First-principles data

When KLi2PO3S (Cm) is calculated with SevenNet-l3i5 (machine-learned potential) (remark: without LO-TO splitting), the maximum zone-center phonon frequency (no LO-TO splitting) is 1004 cm^-1.
When 1T-SiTe2 (+2.4% biaxial strain in the (0001) plane) is calculated with rVV10 (remark: without LO-TO splitting), the maximum zone-center phonon frequency (no LO-TO splitting) is 285 cm^-1.
We ran PET-MAD-S 1.6 (machine-learned potential) on ordered Zn0.5Mg0.5Se0.25Te0.75 (R3m) (-2% uniaxial strain along [11-20]) (remark: without LO-TO splitting) and found that its maximum zone-center phonon frequency (no LO-TO splitting) is 300 cm^-1.
When 1T-TaSe2 is calculated with vdW-DF-cx (remark: without LO-TO splitting), the maximum zone-center phonon frequency (no LO-TO splitting) is 266 cm^-1.